Calculated properties

According to r2SCAN ΔSCF on r2SCAN+rVV10 geometries, a Si atom (bonded to 4 Cl, and to 2 N of the surface) of intact adsorbed SiCl4 on β-Si3N4(10-10) with 4.5 NH2 and 4.5 NH per nm² (coverage 0.76 per nm²) (remark: not checked against measurements) has a Si 2p3/2 chemical shift referenced to the silicon atom bonded to 4 Cl in the free SiCl4 molecule of -3.32 eV, a ΔBE_initial(Si 2p3/2) vs. Si bonded to 4 Cl in SiCl4(g) of -1.97 eV and a final-state term of ΔBE(Si 2p3/2) vs. gas-phase SiCl4 (reference Si bonded to 4 Cl) of -1.35 eV. According to harmonic transition-state theory on rev-vdW-DF2, the reaction cyclo[C(CH2CH3)CH(O)CHCHCH]* → cyclo[C(CHCH3)CH(O)CHCHCH]* + H* on Rh(100) (remark: this method missed its lab check on barriers) has a log10(kf/s⁻¹) at 200 °C of 9.3, a log10(kf/s⁻¹) at 300 °C of 10.0, a log10(kf/s⁻¹) at 400 °C of 10.4 and a log10 of the reverse reaction rate per site in s⁻¹ at unit coverages and 300 °C of 7.3. At the RPBE level, Zn_6/TiC(100) (clean surface) (unreacted with the surface) (remark: the same calculation in r2SCAN+rVV10 missed its lab check; a larger cell may hold a lower, longer shape) shows an E_upright/heaped − E_flat of 0.02 eV. At the r2SCAN+rVV10 level, the band of the antisymmetric Si-O stretch of O bonded to two Si (one mode per cell) at the reacting site after the step O-H* + SiMe3(NEt2) → O-SiMe2(NEt2)* + CH4 on (101) surface of α-cristobalite SiO2 with 4.9 Q³ silanols/nm² (1.6 nm² cell) (remark: not checked against measurements; the product may have lower forms) shows an integrated IR absorption intensity per cell, polarised along the surface normal of 300 km/mol. According to DD-PBE0 on HSE06 geometries, Al on Ga's site next to Fe on Ga's site in β-Ga2O3 (C2/m) (charge 0, spin 5/2, on the Ga site with 6 O at a mean 2.00 Å and the Ga site with 6 O at a mean 2.00 Å, about C1 symmetry, nucleus: O with 3 Ga at 1.86 to 2.08 Å and 1 Fe at 2.05 Å, 2.05 Å from the atom with the most spin) has an a_iso(¹⁷O) of -9.98 MHz, a ¹⁷O anisotropic HFCC A_aniso (A∥ = A_iso + 2A_aniso) of -2.88 MHz, a quadrupolar coupling constant χ of oxygen-17 of -2.69 MHz and a Voronoi spin population of the atom of 0.086 electrons. According to TASK, O interstitial (O_i) near the interface, m-ZrO2(001) on a-SiO2 (2.4 Å into the monoclinic ZrO2 from interface 1, bonded to 1 O at charge +2, bonded to 1 Si + 1 Zr at charge -2) (remark: one site in one model; the defect moves or rebonds away from this site; the same calculation in HSE06 missed its lab check) has a CTL (0/-2) relative to the m-ZrO2 VBM of 1.69 eV. According to B2GP-PLYP-D3(BJ)//ωB97X-D3(BJ), the gas-phase ion-pair formation e⁻ + CrO2(NMe2)2 → CrO2(NMe2)⁻ + NMe2⁺ (rearranged) + e⁻ (remark: not checked against measurements; the double hybrid and the other functionals disagree) has a thermochemical onset at 0 K of 7.93 eV. According to rev-vdW-DF2, a single Ge adatom on monolayer WS2 (remark: not checked against measurements) has an adsorption energy relative to the free atom (negative = bound) of -1.166 eV. According to rev-vdW-DF2, the reaction TiCpCl3* → TiCpCl2* + Cl* on Al-terminated Al3Ti(110) precovered with 17.1 H per nm² (1.4 nm² cell) (remark: this method missed its lab check on clean surfaces' barriers; the layer rearranges into a higher form than its reference, and a lower one may exist; the search may have missed a lower arrangement of the layer) has a forward activation barrier from the adsorbed reactant of 0.22 eV. According to RPBE//rev-vdW-DF2, CH3CH2CH2CH3 on the mixed aluminum/ruthenium-terminated RuAl (110) surface (remark: the same calculation in rev-vdW-DF2 missed its lab check) has a ΔE_ads (negative for stable adsorption) of 0.18 eV and a formation energy w.r.t. CH4(g) + H2(g) of 2.57 eV. At the HSE06 on r2SCAN geometries level, P on B's site at the B core of the 30° Shockley partial in BP (F-43m) (Burgers vector 1/6⟨112⟩, line along ⟨110⟩, glide plane (111), core structure: glide set, with its core atoms paired along the line, one defect per 12.8 Å of line) (remark: the same calculation in r2SCAN missed its lab check in Si; includes the potential of a charged line, which depends on the cell) shows a binding energy to the dislocation in charge state +2 (positive = attractive) of 1.85 eV and a binding energy to the dislocation in charge state +1 (positive = attractive) of 1.82 eV. According to binary-encounter-Bethe (BEB) theory on G0W0 levels//ωB97X-D3(BJ), gaseous ZnEt(NEtMe) (name: ethyl(ethylmethylamido)zinc) (remark: not checked against measurements) has a total electron-impact ionization cross section at 8 eV of 0.0572 Å², a total electron-impact ionization cross section at 10 eV of 0.501 Å², a total electron-impact ionization cross section at 12 eV of 1.19 Å², a total electron-impact ionization cross section at 15 eV of 3.19 Å², a total electron-impact ionization cross section at 20 eV of 7.49 Å² and a total electron-impact ionization cross section at 30 eV of 13.8 Å². At the PBEsol ΔSCF on r2SCAN+rVV10 geometries level, an N atom (in C8H25N4Sn; bonded to 2 C and Sn) of reacted Sn(NMe2)4 (turned into C8H25N4Sn (with H from the slab, on Hf and O)) on hydroxylated monoclinic HfO2(001), with 7.6 bridging OH per nm² (coverage 0.95 per nm²) (remark: not checked against measurements; other products may be lower) shows a ΔEB(N 1s) vs. gas-phase Sn[N(CH3)2]4 (N bonded to 2 C and Sn) of -0.42 eV. According to PBEsol, an isolated Sn adatom at the A-type step (square microfacet) of Re(0001) (remark: the same calculation in r2SCAN+rVV10 missed its lab check on barriers) has an energy barrier for adatom hops across the upper terrace of 0.031 eV, a diffusion barrier for hopping along the lower step edge of 0.580 eV, a downhill hopping barrier across the step, from the upper edge of 0.230 eV, an EES (hopping), descent saddle relative to terrace saddle of 0.307 eV, an interlayer diffusion barrier by the exchange (push-out) mechanism, from the upper step edge of 0.614 eV and an ESB for descent by exchange (descent transition state relative to terrace transition state) of 0.692 eV. According to RPBE//rev-vdW-DF2, the reaction 1/2 [Al(N(CH3)2)3]2(g) + 1/2 [Cu(Me-amd)]2(g) → Cu(s) + Al(N(CH3)2)2(Me-amd)(g) + CH3NCH2(g) + 1/2 H2(g) (Me-amd: N,N'-dimethylacetamidinate) (remark: this method missed its lab check, putting depositions too far uphill) has a reaction energy (electronic) of 0.00 eV, a Gibbs free energy change at 200 °C for gaseous reactants and products each at 1 bar of -1.55 eV, a Gibbs free energy change at 300 °C for gaseous reactants and products each at 1 bar of -1.83 eV and a Gibbs free energy change at 400 °C for gaseous reactants and products each at 1 bar of -2.11 eV. At the harmonic transition-state theory on r2SCAN+rVV10//rev-vdW-DF2 level, the reaction SiH3CH3* → CH3* + SiH3* on Ru/Si-terminated CsCl-type RuSi(110) precovered with 3.1 PF3 per nm² (0.97 nm² cell) (remark: the same calculation in rev-vdW-DF2 missed its lab check on clean surfaces' barriers; it may split as it lands; the surface itself rearranges) shows a log10(kf/s⁻¹) at 200 °C of 0.5, a log10(kf/s⁻¹) at 300 °C of 2.6 and a log10(kf/s⁻¹) at 400 °C of 4.1. According to TASK on r2SCAN geometries, Al_Mg-doped MgZnO2 (Pmc21) at 6.25% site fraction, 1.3×10²¹ Al/cm³ (ordered alloy, periodic array of neutral dopants, at the undoped r2SCAN lattice, no spin-orbit coupling) (remark: not checked against measurements) has a Fermi level referenced to the CBM in the charged, jellium-compensated undoped cell with as many conduction electrons of 1.032 eV. According to PBEsol + spin-orbit coupling + Landauer transport, ruthenium at a Σ3 (112)[1-10] symmetrical tilt grain boundary in face-centered cubic iridium (substituting for Ir, 1.38 solute atoms per nm²) (remark: the same calculation in r2SCAN missed its lab check on pure metals' clean boundaries; the solute hardly binds there; the solute's site lies off the boundary plane; may not be converged) has an increase in resistance-area product over the clean boundary of 0.017 fΩ m², an ASR (area-specific resistance) of 0.618 fΩ m², a mean probability of electron backscattering at the interface of 54.0 % and a Landauer–Büttiker conductance per unit area of 0.8738 ×10¹⁵ S/m². According to HSE06, the (Se_Si–Au_Si) defect complex in Si (charge +2, spin 1/2, about Cs symmetry, nucleus: Si with 4 Si at 2.35 to 2.36 Å, 3.74 Å from the atom with the most spin) has a Voronoi spin population of the atom of 0.022 electrons, a site-projected net spin of s character (PAW sphere) of 0.001 electrons, a p-orbital spin population in the atom's PAW sphere of 0.010 electrons and a d-orbital spin population in the atom's PAW sphere of 0.001 electrons. At the r2SCAN level, an ordered alloy formed by replacing 1 out of every 16 Ge atoms with Bi in Ge (Fd-3m, #227) (neutral Ge15Bi cell of symmetry F-43m, in tension along [111], other stresses relaxed) shows a deformation energy ΔE at 1% strain in tension of 0.6 meV per atom, a deformation energy ΔE at 2.5% strain in tension of 3.9 meV per atom, a deformation energy ΔE at 5% strain in tension of 16.6 meV per atom, a deformation energy ΔE at 7.5% strain in tension of 37.4 meV per atom, a deformation energy ΔE at 10% strain in tension of 65.7 meV per atom and a deformation energy ΔE at 11.2% strain in tension of 82.1 meV per atom. At the HSE06 level, the (Y_Zr–Nb_Zr) defect complex in monoclinic ZrO2 (P2_1/c, #14) (charge -1, spin 1/2, about C1 symmetry, nucleus: Nb with 7 O at 2.01 to 2.28 Å, part of the defect and with the most spin) (remark: transition-metal guests' couplings missed their lab check; much of the isotropic part may be the PAW potential's error; the PAW potential put a test molecule's isotropic part far off; the orbital term is left out, and may be large) shows a smallest-magnitude principal value of the ⁹³Nb hyperfine tensor of -63.0 MHz, an intermediate-magnitude principal value of the ⁹³Nb hyperfine tensor of -252 MHz, a ⁹³Nb HFC principal value (largest in magnitude) of -434 MHz and a core-polarisation contribution to A_iso(⁹³Nb) of -48.5 MHz. According to RPBE, diffusion of the pair of substitutional Mn and a vacancy on Ni sites in bulk CsCl-type NiAl (remark: not checked against measurements) has a migration barrier Em of 2.40 eV. According to r2SCAN with half a core hole, an O atom (neighbours Ga at 1.90 Å (which has 4 O), Ga at 1.93 Å (5 O), Zn at 2.05 Å (6 O), Zn at 2.12 Å (4 O)) in amorphous GaZnO_x (Ga/Zn = 2/1) (defect-free, quenched sample 1, 1 eV broadening, energy scale calibrated to ZnO's measured peak) (remark: such values missed their lab check; a learned potential made the glass) has an oxygen K-edge XAS onset (0.25 Mb cross-section threshold) of 532.83 eV, a normalized first moment of the O K-edge XAS spectrum over 528–548 eV of 539.37 eV, a X-ray absorption peak energy Ep (O K edge, 1st of 2 peaks) of 536.8 eV and an E_peak (O K-edge XAS, 2nd of 2 peaks) of 539.3 eV. According to r2SCAN+rVV10//rev-vdW-DF2, dissociation of adsorbed HI into H and I on the mixed Al/Rh-terminated (110) surface of RhAl at a precoverage of 4.9 I per nm² (1.01 nm² cell) (remark: the same calculation in rev-vdW-DF2 missed its lab check on clean surfaces' barriers; a lower path, on which other bonds change too, may exist; it binds differently on the clean surface; the clean surface's value is doubtful) has a transition-state destabilisation relative to the clean surface, both energies referenced to the gas (positive = less stable) of 0.81 eV.